When interstitial H in CaGd7Al7SiO24 (P1) is calculated with DFT-r2SCAN, the interstitial hydrogen binding energy is -3.58 eV, the effective volume of one added hydrogen atom is 3.4 Å³ and the M_tot(host cell + one H atom) − M_tot(host cell) is 1 Bohr magnetons. When interstitial H in MgScTe2 (R-3m) is calculated with DFT-r2SCAN (remark: sensitive to the k-mesh), the interstitial hydrogen binding energy is 0.38 eV. We ran DFT-r2SCAN on H_i in Na11Zr24N36 (Pmmm, No. 47) and found that its interstitial hydrogen binding energy is 1.89 eV, its effective volume of one added hydrogen atom is 1.8 Å³ and its M_tot(host cell + one H atom) − M_tot(host cell) is 0.00 Bohr magnetons. When H_i in TaGeAs (P4/nmm, No. 129) is calculated with DFT-r2SCAN, the interstitial hydrogen binding energy is -1.38 eV, the effective volume of one added hydrogen atom is 6.7 Å³ and the M_tot(host cell + one H atom) − M_tot(host cell) is 0.00 Bohr magnetons. We ran DFT-r2SCAN on H_i in double perovskite barium indium tantalate and found that its interstitial hydrogen binding energy is -2.99 eV and its effective volume of one added hydrogen atom is 6.7 Å³. When interstitial H in NiP2 (Pbca) is calculated with DFT-r2SCAN, the interstitial hydrogen binding energy is -1.02 eV, the effective volume of one added hydrogen atom is 5.9 Å³ and the M_tot(host cell + one H atom) − M_tot(host cell) is 0.00 Bohr magnetons. We ran DFT-r2SCAN on interstitial H in Y3NiPd (R-3) and found that its interstitial hydrogen binding energy is 1.05 eV, its effective volume of one added hydrogen atom is 0.2 Å³ and its M_tot(host cell + one H atom) − M_tot(host cell) is 0.07 Bohr magnetons. We ran r2SCAN+rVV10 on H_i in ordered RhSb0.25As0.75 (Pm, No. 6) (remark: in a cell of 16 atoms) and found that its interstitial hydrogen binding energy is -1.09 eV and its effective volume of one added hydrogen atom is 6.6 Å³. We ran r2SCAN+rVV10 on interstitial H in SrBi3 (Pm-3m) and found that its interstitial hydrogen binding energy is -0.82 eV, its effective volume of one added hydrogen atom is 8.5 Å³ and its M_tot(host cell + one H atom) − M_tot(host cell) is 0.00 Bohr magnetons. We ran DFT-r2SCAN on H_i in HfNb2C3 (Immm, No. 71) and found that its interstitial hydrogen binding energy is -1.51 eV, its effective volume of one added hydrogen atom is 3.6 Å³ and its M_tot(host cell + one H atom) − M_tot(host cell) is 0.00 Bohr magnetons. When H_i in ScCu2Si2 (I4/mmm, No. 139) is calculated with DFT-r2SCAN, the interstitial hydrogen binding energy is -0.90 eV, the effective volume of one added hydrogen atom is 2.4 Å³ and the M_tot(host cell + one H atom) − M_tot(host cell) is 0.00 Bohr magnetons. When H_i in W9Tc11Zn3Si37 (P4mm, No. 99) is calculated with DFT-r2SCAN, the interstitial hydrogen binding energy is -1.03 eV, the effective volume of one added hydrogen atom is 3.5 Å³ and the M_tot(host cell + one H atom) − M_tot(host cell) is 0.00 Bohr magnetons. When H_i in Sc3V7C8 (I4/m, No. 87) is calculated with DFT-r2SCAN, the interstitial hydrogen binding energy is 1.34 eV, the effective volume of one added hydrogen atom is -0.3 Å³ and the M_tot(host cell + one H atom) − M_tot(host cell) is 0.00 Bohr magnetons. We ran DFT-r2SCAN on H_i in NiPt3Si4 (P21/m, No. 11) and found that its interstitial hydrogen binding energy is -1.23 eV, its effective volume of one added hydrogen atom is 4.1 Å³ and its M_tot(host cell + one H atom) − M_tot(host cell) is 0.00 Bohr magnetons. We ran DFT-r2SCAN on interstitial H in η2-CuAl (C2/m) and found that its interstitial hydrogen binding energy is -0.71 eV, its effective volume of one added hydrogen atom is 4.4 Å³ and its M_tot(host cell + one H atom) − M_tot(host cell) is 0.00 Bohr magnetons. When interstitial H in Cr3Si5B (C2) is calculated with DFT-r2SCAN, the interstitial hydrogen binding energy is -0.77 eV, the effective volume of one added hydrogen atom is 2.5 Å³ and the M_tot(host cell + one H atom) − M_tot(host cell) is -1.01 Bohr magnetons. When interstitial H in TiVC (R-3m) is calculated with DFT-r2SCAN, the interstitial hydrogen binding energy is 0.75 eV, the effective volume of one added hydrogen atom is 0.0 Å³ and the M_tot(host cell + one H atom) − M_tot(host cell) is 0.00 Bohr magnetons. We ran DFT-r2SCAN on H_i in ZrPd2 (I4/mmm, No. 139) and found that its interstitial hydrogen binding energy is 0.07 eV, its effective volume of one added hydrogen atom is 2.4 Å³ and its M_tot(host cell + one H atom) − M_tot(host cell) is 0.00 Bohr magnetons. We ran r2SCAN+U on H_i in Y2AlCrO6 (P21/c, No. 14) and found that its interstitial hydrogen binding energy is -2.56 eV, its effective volume of one added hydrogen atom is 9.8 Å³ and its M_tot(host cell + one H atom) − M_tot(host cell) is 1 Bohr magnetons. We ran DFT-r2SCAN on H_i in Mo3Ge2Si4 (Fmmm, No. 69) and found that its interstitial hydrogen binding energy is -1.24 eV, its effective volume of one added hydrogen atom is 3.6 Å³ and its M_tot(host cell + one H atom) − M_tot(host cell) is 0.00 Bohr magnetons. When H_i in Ru3IrTe8 (Pnma, No. 62) is calculated with DFT-r2SCAN, the interstitial hydrogen binding energy is -0.57 eV, the effective volume of one added hydrogen atom is 4.7 Å³ and the M_tot(host cell + one H atom) − M_tot(host cell) is 0.00 Bohr magnetons. When interstitial H in Y7Pd2Au (Cmc21) is calculated with DFT-r2SCAN, the interstitial hydrogen binding energy is 1.03 eV, the effective volume of one added hydrogen atom is 1.5 Å³ and the M_tot(host cell + one H atom) − M_tot(host cell) is -1.05 Bohr magnetons. We ran DFT-r2SCAN on interstitial H in CuBe (Pm-3m) and found that its interstitial hydrogen binding energy is -0.98 eV, its effective volume of one added hydrogen atom is 3.3 Å³ and its M_tot(host cell + one H atom) − M_tot(host cell) is 0.00 Bohr magnetons. When interstitial H in BaBi3 (Pm-3m) is calculated with r2SCAN+rVV10 (remark: in a cell of 8 atoms), the interstitial hydrogen binding energy is -0.68 eV and the effective volume of one added hydrogen atom is 6.0 Å³.